formula & space group & system & method & remark & result \\
\hline
zincblende Si0.5Ge0.5 & - & F–vacancy complex (F_i–v_Si), ordered alloy, total magnetic moment 0 μB for q = +1 and 1 μB for q = 0 & HISS & the same atoms are lower as another defect; one vibration describes it poorly; such values missed their lab check & S (q = +1, from the q = 0 geometry) 9.5; effective vibrational energy ħΩ of the charge +1 state along the +1/0 configuration coordinate 10 meV; S (q = 0, from the q = +1 geometry) 26; effective vibrational energy ħΩ of the charge 0 state along the +1/0 configuration coordinate 11 meV; FWHM at 0 K of the luminescence from electron capture by a centre of charge +1 0.13 eV \\
IGZO (InGaZnO4) & No. 10 & Se on the O site (Se_O), cation-ordered structure, O site coordinated by 2 Ga + 2 Zn (mean distance 2.03 Å), total magnetic moment 0 μB for q = +2 and 1 μB for q = +1 & DD-r²SCAN & one charge is never the lowest (negative U); one vibration describes it poorly; such values missed their lab check & S (q = +2, from the q = +1 geometry) 53; effective vibrational energy ħΩ of the charge +2 state along the +2/+1 configuration coordinate 34 meV; effective vibrational energy ħΩ of the charge +1 state along the +2/+1 configuration coordinate 20 meV \\
alpha-quartz silica & No. 154 & O self-interstitial (O_i), total spin moment of 0 μB in the 0 charge state and 1 μB in the -1 charge state & HISS & a lower electronic state was found; one vibration describes it poorly; from an extrapolated curve; such values missed their lab check & S (q = -1, from the q = 0 geometry) 130 \\
monoclinic hafnium oxide & - & H–H complex (H_i–H_i), total spin moment of 0 μB in the 0 charge state and 1 μB in the -1 charge state & HISS & one charge is never the lowest (negative U); one vibration describes it poorly; from an extrapolated curve; such values missed their lab check & S (q = -1, from the q = 0 geometry) 19 \\